Simulation summary

GeHfO4 (Cmmm) by DFT (PBE) -> bulk modulus 208 GPa [measured: GeHfO4 (I41/a): bulk modulus = 242 GPa]